DFT (r2SCAN) gives the Pt2GaO6(110) surface (space group P42/mnm) a WF of 6.86 eV.
optB86b-vdW predicts that the (0001) surface of LiNb2S4 (space group R-3m) has a WF of 6.06 eV.
DFT (r2SCAN) gives the Ag2Ga(10-10) surface (space group P-62m) a WF of 4.45 eV.
r2SCAN+rVV10 gives the RbLa4InTe4(10-2) surface (space group C2/m) a WF of 3.23 eV.
DFT (r2SCAN) gives the (10-10) surface of ThGe (space group P63/mmc) a WF of 3.07 eV.
r2SCAN+rVV10 gives the In4PbBi3(114) surface (space group I4/mcm) a WF of 4.17 eV.
DFT (r2SCAN) gives the PrB2C2(001) surface (space group P4/mbm) a WF of 2.58 eV.
DFT (r2SCAN) predicts that the Ti4WGe3(001) surface (space group I4/mcm) has a WF of 3.90 eV.
DFT (r2SCAN) predicts that the Ta2WC3(10-13) surface (space group P-3m1) has a WF of 3.79 eV.
r2SCAN+rVV10 predicts that the Lu3Pd(021) surface (space group Pnma) has a WF of 3.46 eV.
DFT (r2SCAN) gives the La2Au5Ge3(120) surface (space group Ibam) a WF of 4.13 eV.
DFT (PBEsol) gives the TaNiB2(150) surface (space group Cmcm) (spin-restricted) a WF of 4.65 eV.
DFT (r2SCAN) gives the (10-14) surface of La2Pd6Si (space group R-3m) a WF of 3.99 eV.
DFT (r2SCAN) gives the (010) surface of Sm4Re3Al5 (space group P21/m) a WF of 2.94 eV.
DFT (PBEsol) gives the Ca2Y3Ge3(11-22) surface (space group P63/mcm) a WF of 3.10 eV.
DFT (r2SCAN) predicts that the HfZn2Al(101) surface (space group P4/mmm) has a WF of 4.08 eV.
DFT (PBEsol) gives the Sc3ZrTiN5(110) surface (space group I4mm) a WF of 2.49 eV.
DFT (r2SCAN) predicts that the (001) surface of HfRu2In2 (space group I4/mmm) has a WF of 3.36 eV.
r2SCAN+D4 predicts that the (001) surface of TiTe3 (space group P21/m) has a WF of 4.79 eV.
DFT (r2SCAN) gives the Ta6BCN(2-1-12) surface (space group P312) a WF of 3.81 eV.
DFT (r2SCAN) gives the TbGa3(10-10) surface (space group P63/mmc) a WF of 3.27 eV.
DFT (r2SCAN) predicts that the (100) surface of Zr4N5 (space group Cmcm) has a WF of 2.86 eV.
DFT (r2SCAN) gives the α-TiO(101) surface a WF of 2.73 eV. Experimentally, TiO (phase not stated) has a work function of 4.7 eV (photoemission spectroscopy).
DFT (r2SCAN) predicts that the Sc4ZrN5(105) surface (space group Immm) has a WF of 2.41 eV.